With PBE, we obtain for Hf1 Si4 Ti1 V2 in Pmm2, #25 (pressure: 10 GPa) a mean density of states in a window of roughly ±0.2 eV centred on EF of 0.618 states/eV per atom.

Calculations on Hf3Pt in P63/mmc (at 5 GPa) with PBE yield a mean density of states in a window of roughly ±0.2 eV centred on EF of 0.996 states/eV per atom.

With rev-vdW-DF2, we obtain for Ag1 Au1 B2 C2 in P-3m1, #164 a mean density of states in a window of roughly ±0.2 eV centred on EF of 0.234 states/eV per atom.

Calculations on Ag6 Au1 Pd1 in P4/mmm, #123 with vdW-DF-cx yield a mean density of states in a window of roughly ±0.2 eV centred on EF of 0.223 states/eV per atom.

With PBE, we obtain for Mo1 Nb1 Ta1 in P3m1, #156 (at the lattice parameters of TaWMo) a mean density of states in a window of roughly ±0.2 eV centred on EF of 0.914 states/eV per atom and a ⟨vF⟩ of 4.845 10⁵ m/s.

Calculations on Al4 Nb3 Ta3 in Amm2, #38 (at the lattice parameters of Ta3Nb3Ga4) with r²SCAN yield a mean density of states in a window of roughly ±0.2 eV centred on EF of 0.325 states/eV per atom.

With PBE, we obtain for A15 Nb3Ga in Pm-3n, #223 (uniaxial [001] strain of +3%) a mean density of states in a window of roughly ±0.2 eV centred on EF of 1.460 states/eV per atom, a strain energy of 6.997 meV/atom and a uniaxial normal stress (compression negative) of 4.848 GPa.

Calculations on Si4 Ti1 Zr1 in F222, #22 with PBEsol yield a mean density of states in a window of roughly ±0.2 eV centred on EF of 0.364 states/eV per atom.

With rVV10, we obtain for Li1 Se6 Ti3 in P-3m1, #164 a mean density of states in a window of roughly ±0.2 eV centred on EF of 0.428 states/eV per atom.

Calculations on Mg1 Rh1 in Pm-3m, #221 (at the lattice parameters of MgAg) with PBE (remark: doubtful) yield a mean density of states in a window of roughly ±0.2 eV centred on EF of 0.819 states/eV per atom.

Calculations on Mo1 Ta1 in R-3m, #166 with PBEsol yield a mean density of states in a window of roughly ±0.2 eV centred on EF of 0.965 states/eV per atom.

With SCAN, we obtain for Hf1 S2 Se2 W1 in P3m1, #156 (at the lattice parameters of WMoS2Se2) a mean density of states in a window of roughly ±0.2 eV centred on EF of 0.197 states/eV per atom.

Calculations on Cu1 Ge1 O2 in P4/nmm, #129 (pressure: 7.5 GPa) with LDA yield a mean density of states in a window of roughly ±0.2 eV centred on EF of 0.390 states/eV per atom.

With LDA, we obtain for Nb1 Ta1 Te4 in P-6m2, #187 a mean density of states in a window of roughly ±0.2 eV centred on EF of 0.981 states/eV per atom.

With LDA, we obtain for hexagonal Cr2N a mean density of states in a window of roughly ±0.2 eV centred on EF of 0.983 states/eV per atom.

With SCAN, we obtain for Mo1 W2 Zr1 in P2/m, #10 (pressure: 20 GPa) a mean density of states in a window of roughly ±0.2 eV centred on EF of 0.661 states/eV per atom and a ⟨vF⟩ of 5.708 10⁵ m/s.

With PBE, we obtain for N2 Ti1 Zr1 in R-3m, #166 (at the lattice parameters of ZrMoN2) a mean density of states in a window of roughly ±0.2 eV centred on EF of 0.419 states/eV per atom and a ⟨vF⟩ of 6.353 10⁵ m/s.

With PBEsol, we obtain for In1 Lu2 Mg1 in Fm-3m, #225 a mean density of states in a window of roughly ±0.2 eV centred on EF of 0.677 states/eV per atom, a ⟨vF⟩ of 3.667 10⁵ m/s, a modulus of rigidity (Hill average) of 29.30 GPa, a Hill-averaged Young's modulus of 75.81 GPa, an elastic constant C11 of 72.15 GPa and an elastic constant C12 of 55.81 GPa.

With rev-vdW-DF2, we obtain for Ga3 Sb1 Te6 in R3m, #160 a mean density of states in a window of roughly ±0.2 eV centred on EF of 0.438 states/eV per atom.

With LDA (VWN), we obtain for N1 Nb1 in P6_3mc, #186 a mean density of states in a window of roughly ±0.2 eV centred on EF of 0.297 states/eV per atom and a ⟨vF⟩ of 3.263 10⁵ m/s.

Calculations on O6 Ru1 Sr2 Ti1 in I4/m, #87 with AM05 yield a mean density of states in a window of roughly ±0.2 eV centred on EF of 0.348 states/eV per atom, a spin polarisation near the Fermi level of -26.89 % and a maximum site-projected spin moment of 1.256 μB.

Calculations on Ba2 Fe1 Mo1 Se6 in I4/m, #87 with PBEsol (remark: doubtful) yield a mean density of states in a window of roughly ±0.2 eV centred on EF of 0.501 states/eV per atom, a spin polarisation near the Fermi level of -67.21 % and a maximum site-projected spin moment of 2.522 μB.

Calculations on La1 P2 Ru2 in I4/mmm, #139 with WC yield a mean density of states in a window of roughly ±0.2 eV centred on EF of 0.495 states/eV per atom.

Calculations on Fe2 Ni5 in C2/m, #12 (under biaxial strain of +3% in the (001) plane) with revPBE yield a mean density of states in a window of roughly ±0.2 eV centred on EF of 1.072 states/eV per atom, a spin polarisation near the Fermi level of -68.93 % and a maximum site-projected spin moment of 2.750 μB.

Calculations on H1 Ni1 Sn1 Sr1 in P4/nmm, #129 (+2.4% biaxial (100) strain at constant perpendicular cell length) with vdW-DF2 yield a mean density of states in a window of roughly ±0.2 eV centred on EF of 0.343 states/eV per atom.

With PBE, we obtain for Ge1 Si3 Ti2 in C2, #5 a mean density of states in a window of roughly ±0.2 eV centred on EF of 0.368 states/eV per atom.

With r²SCAN, we obtain for Fe2PtPd in Cmmm a mean density of states in a window of roughly ±0.2 eV centred on EF of 0.583 states/eV per atom, a ⟨vF⟩ of 4.826 10⁵ m/s, a spin polarisation near the Fermi level of -52.75 % and a maximum site-projected spin moment of 3.182 μB.

With PBEsol, we obtain for rock-salt SiC a mean density of states in a window of roughly ±0.2 eV centred on EF of 0.155 states/eV per atom, a ⟨vF⟩ of 5.059 10⁵ m/s and an energy per atom referenced to the R3m structure of 643.2 meV/atom.

With vdW-DF-C09, we obtain for Au1 Mg1 Pd6 in P4/mmm, #123 a mean density of states in a window of roughly ±0.2 eV centred on EF of 0.993 states/eV per atom.

With PBEsol, we obtain for rock-salt YAs in Fm-3m a mean density of states in a window of roughly ±0.2 eV centred on EF of 0.117 states/eV per atom, a modulus of rigidity (Hill average) of 54.38 GPa, a Hill-averaged Young's modulus of 133.9 GPa, an elastic constant C11 of 200.6 GPa, an elastic constant C12 of 24.01 GPa and an elastic constant C44 of 38.89 GPa.

Calculations on HfWCN in P3m1 with PBE yield a mean density of states in a window of roughly ±0.2 eV centred on EF of 0.388 states/eV per atom and a ⟨vF⟩ of 3.509 10⁵ m/s.

With PBEsol, we obtain for Mo1 N2 Zr1 in P-6m2, #187 a mean density of states in a window of roughly ±0.2 eV centred on EF of 0.576 states/eV per atom and a ⟨vF⟩ of 2.609 10⁵ m/s.